Computed values

With transition-state theory with Eckart tunneling on ωB97M-V//ωB97X-D3(BJ), we obtain for the gas-phase reaction Si(CH3)3(NHSi(CH3)3) + Si(OH)(OSiH3)3 → Si(CH3)3(OSi(OSiH3)3) + Si(CH3)3(NH2) (second reactant: a molecular model of a lone silanol; surface modeled: silica) (remark: not checked against measurements) a decadic logarithm of the fraction of reactive collisions in the infinite-pressure limit at 100 °C of -16.5, a decadic logarithm of the fraction of reactive collisions in the infinite-pressure limit at 200 °C of -15.0, a decadic logarithm of the fraction of reactive collisions in the infinite-pressure limit at 300 °C of -14.0 and a decadic logarithm of the fraction of reactive collisions in the infinite-pressure limit at 400 °C of -13.3. With DFT-HSE06, we obtain for a Zn atom occupying a Si lattice site in alpha-quartz silica (total magnetization (μB): 0 for q = 0, 1 for q = -1) (remark: a lower electronic state was found; such energies were too low in their lab check) a vertical emission energy for recombination of a conduction band electron with the defect in charge state 0 of 0.33 eV, a vertical absorption energy for exciting an electron from the defect at charge -1 to the conduction band of 7.31 eV, a vertical PL energy, valence band hole captured by the defect at q = -1 of 0.52 eV and a vertical hole photoionization energy of the defect in charge state 0 of 7.49 eV.